Crystal; Space group; Functional; 44 component of the elastic stiffness tensor in Voigt notation [GPa]; 55 component of the elastic stiffness tensor in Voigt notation [GPa]; 66 component of the elastic stiffness tensor in Voigt notation [GPa]; 15 component of the elastic stiffness tensor in Voigt notation [GPa]; 25 component of the elastic stiffness tensor in Voigt notation [GPa]; 35 component of the elastic stiffness tensor in Voigt notation [GPa]
Cu2Al2TeSe3; C2; r²SCAN; 40.6; 27.0; 40.9; -11.2; 1.4; 11.3